First-principles data

r2SCAN predicts that NbZr5 (space group P-62m, no. 189) has a Zr 4d electron count per atom (filled states) of 3.1, an occupied Zr 4d band center relative to the Fermi level of -1.69 eV, a Nb 4d electron count per atom (filled states) of 4.3 and an occupied Nb 4d band center relative to the Fermi level of -1.67 eV. r2SCAN gives GaMn2 (space group I4/mmm, no. 139) a Mn 3d electron count per atom (filled states) of 5.6, an occupied Mn 3d band center relative to the Fermi level of -3.19 eV, a Ga 4s electron count per atom (filled states) of 1.2, an occupied Ga 4s band center relative to the Fermi level of -7.19 eV, a Ga 4p electron count per atom (filled states) of 2.7 and an occupied Ga 4p band center relative to the Fermi level of -3.82 eV. r2SCAN predicts that RuCaN3 (space group P2/m, no. 10) has a Ru 4d electron count per atom (filled states) of 6.5, an occupied Ru 4d band center relative to the Fermi level of -3.37 eV, a N 2p electron count per atom (filled states) of 3.6 and an occupied N 2p band center relative to the Fermi level of -5.55 eV. r2SCAN gives PbAgHo (space group P6_3mc, no. 186) a Ho 5d electron count per atom (filled states) of 2.1, an occupied Ho 5d band center relative to the Fermi level of -2.52 eV, an Ag 4d electron count per atom (filled states) of 9.7, an occupied Ag 4d band center relative to the Fermi level of -5.59 eV, a Pb 6s electron count per atom (filled states) of 1.5 and an occupied Pb 6s band center relative to the Fermi level of -9.45 eV. r2SCAN+rVV10 predicts that C15H24CrN3 (space group R3) has a N 2p electron count per atom (filled states) of 3.3, a barycentre of the filled part of the N 2p band referenced to the valence band edge E_v of -5.06 eV, a H 1s electron count per atom (filled states) of 0.7, a barycentre of the filled part of the H 1s band referenced to the valence band edge E_v of -5.93 eV, a Cr 3d electron count per atom (filled states) of 4.4 and a barycentre of the filled part of the Cr 3d band referenced to the valence band edge E_v of -1.47 eV. r2SCAN+rVV10 gives C13H12HgN8 (space group P-1, no. 2) a Hg 5d electron count per atom (filled states) of 9.9, a barycentre of the filled part of the Hg 5d band referenced to the valence band edge E_v of -5.52 eV, a C 2p electron count per atom (filled states) of 2.8, a barycentre of the filled part of the C 2p band referenced to the valence band edge E_v of -5.22 eV, a N 2p electron count per atom (filled states) of 3.3 and a barycentre of the filled part of the N 2p band referenced to the valence band edge E_v of -4.54 eV. r2SCAN predicts that SrAs2O6 (space group P6_3/mcm, no. 193) has an As 4s electron count per atom (filled states) of 0.7, a barycentre of the filled part of the As 4s band referenced to the valence band edge E_v of -9.03 eV, an As 4p electron count per atom (filled states) of 1.2, a barycentre of the filled part of the As 4p band referenced to the valence band edge E_v of -4.89 eV, an O 2p electron count per atom (filled states) of 5.0 and a barycentre of the filled part of the O 2p band referenced to the valence band edge E_v of -2.10 eV. r2SCAN+rVV10 predicts that Sn2NpTl3Te6 (space group C2/m, no. 12) has a Sn 5s electron count per atom (filled states) of 1.8, an occupied Sn 5s band center relative to the Fermi level of -5.79 eV, a Sn 5p electron count per atom (filled states) of 2.0, a Te 5s electron count per atom (filled states) of 1.7, an occupied Te 5s band center relative to the Fermi level of -10.75 eV and a Te 5p electron count per atom (filled states) of 4.3. r2SCAN+U predicts that PaCr2SrO8 (space group I-4m2, no. 119) has a Cr 3d electron count per atom (filled states) of 3.9, a barycentre of the filled part of the Cr 3d band referenced to the valence band edge E_v of -4.45 eV, a Pa 6d electron count per atom (filled states) of 1.5, a barycentre of the filled part of the Pa 6d band referenced to the valence band edge E_v of -4.94 eV, a Pa 5f electron count per atom (filled states) of 1.4 and a barycentre of the filled part of the Pa 5f band referenced to the valence band edge E_v of -3.49 eV. r2SCAN predicts that Ga7Pd12Sr2 (space group P-6, no. 174) has a Pd 4d electron count per atom (filled states) of 9.3, an occupied Pd 4d band center relative to the Fermi level of -3.18 eV, a Ga 4s electron count per atom (filled states) of 1.3, an occupied Ga 4s band center relative to the Fermi level of -6.75 eV, a Ga 4p electron count per atom (filled states) of 2.1 and an occupied Ga 4p band center relative to the Fermi level of -3.28 eV. r2SCAN gives Zr4NS5 (space group C2/m, no. 12) a Zr 4d electron count per atom (filled states) of 2.5, an occupied Zr 4d band center relative to the Fermi level of -3.46 eV, a N 2p electron count per atom (filled states) of 4.1, an occupied N 2p band center relative to the Fermi level of -5.04 eV, a S 3p electron count per atom (filled states) of 4.5 and an occupied S 3p band center relative to the Fermi level of -3.60 eV. r2SCAN predicts that AlMgY3 (space group Cmcm, no. 63) has an Y 4d electron count per atom (filled states) of 2.2, an occupied Y 4d band center relative to the Fermi level of -1.26 eV, an Al 3p electron count per atom (filled states) of 2.7 and an occupied Al 3p band center relative to the Fermi level of -1.70 eV. r2SCAN predicts that Zn3RhSr3 (space group C2/m, no. 12) has a Rh 4d electron count per atom (filled states) of 9.0, an occupied Rh 4d band center relative to the Fermi level of -1.86 eV, a Zn 3d electron count per atom (filled states) of 10 and an occupied Zn 3d band center relative to the Fermi level of -7.24 eV. r2SCAN predicts that Ac2CsF7 (space group Cmmm, no. 65) has a Cs 5p electron count per atom (filled states) of 5.9, a barycentre of the filled part of the Cs 5p band referenced to the valence band edge E_v of -4.79 eV, an Ac 6d electron count per atom (filled states) of 0.8, a barycentre of the filled part of the Ac 6d band referenced to the valence band edge E_v of -1.70 eV, an Ac 5f electron count per atom (filled states) of 0.4 and a barycentre of the filled part of the Ac 5f band referenced to the valence band edge E_v of -1.18 eV. r2SCAN+rVV10 predicts that Zn2HgCs2Cl6 (space group P-1, no. 2) has a Cl 3p electron count per atom (filled states) of 5.7 and a barycentre of the filled part of the Cl 3p band referenced to the valence band edge E_v of -2.01 eV. r2SCAN+rVV10 gives Bi2Ba6PTe (space group P2_1/c, no. 14) a P 3p electron count per atom (filled states) of 5.0, an occupied P 3p band center relative to the Fermi level of -2.06 eV, a Te 5s electron count per atom (filled states) of 1.9, an occupied Te 5s band center relative to the Fermi level of -11.47 eV, a Te 5p electron count per atom (filled states) of 5.4 and an occupied Te 5p band center relative to the Fermi level of -3.34 eV. r2SCAN gives Sn5InMg6 (space group Immm, no. 71) an In 5s electron count per atom (filled states) of 1.5, an occupied In 5s band center relative to the Fermi level of -5.33 eV, an In 5p electron count per atom (filled states) of 2.7, an occupied In 5p band center relative to the Fermi level of -3.22 eV, a Sn 5s electron count per atom (filled states) of 1.7 and an occupied Sn 5s band center relative to the Fermi level of -7.18 eV. r2SCAN predicts that AlPdNiHf (space group P6_3mc, no. 186) has an Al 3p electron count per atom (filled states) of 2.5 and an occupied Al 3p band center relative to the Fermi level of -3.03 eV. r2SCAN predicts that In2IrNiMg4 (space group P-6m2, no. 187) has an In 5p electron count per atom (filled states) of 2.9 and an occupied In 5p band center relative to the Fermi level of -2.81 eV. r2SCAN+rVV10 predicts that NH4TlBr3 (space group P1, no. 1) has a Tl 6s electron count per atom (filled states) of 1.6, a barycentre of the filled part of the Tl 6s band referenced to the valence band edge E_v of -4.58 eV, a Tl 6p electron count per atom (filled states) of 0.8, a barycentre of the filled part of the Tl 6p band referenced to the valence band edge E_v of -2.49 eV, a N 2p electron count per atom (filled states) of 4.2 and a barycentre of the filled part of the N 2p band referenced to the valence band edge E_v of -8.48 eV. r2SCAN gives double perovskite NbGaCa2O6 a Ga 4s electron count per atom (filled states) of 0.5, a barycentre of the filled part of the Ga 4s band referenced to the valence band edge E_v of -5.70 eV, a Ga 4p electron count per atom (filled states) of 0.7, a barycentre of the filled part of the Ga 4p band referenced to the valence band edge E_v of -3.53 eV, a Nb 4d electron count per atom (filled states) of 2.6 and a barycentre of the filled part of the Nb 4d band referenced to the valence band edge E_v of -3.27 eV. r2SCAN predicts that Ac2PaPuN6 (space group P21/c) has a N 2p electron count per atom (filled states) of 3.7 and a barycentre of the filled part of the N 2p band referenced to the valence band edge E_v of -2.16 eV. r2SCAN predicts that CuIr2Rh6 (space group C2/m, no. 12) has a Rh 4d electron count per atom (filled states) of 8.2, an occupied Rh 4d band center relative to the Fermi level of -3.17 eV, an Ir 5d electron count per atom (filled states) of 7.8, an occupied Ir 5d band center relative to the Fermi level of -3.61 eV, a Cu 3d electron count per atom (filled states) of 9.7 and an occupied Cu 3d band center relative to the Fermi level of -2.89 eV. r2SCAN predicts that GaWFe2 (space group Fm-3m, no. 225) has a Fe 3d electron count per atom (filled states) of 6.8, an occupied Fe 3d band center relative to the Fermi level of -2.60 eV, a W 5d electron count per atom (filled states) of 5.0, an occupied W 5d band center relative to the Fermi level of -3.37 eV, a Ga 4s electron count per atom (filled states) of 1.1 and an occupied Ga 4s band center relative to the Fermi level of -8.35 eV.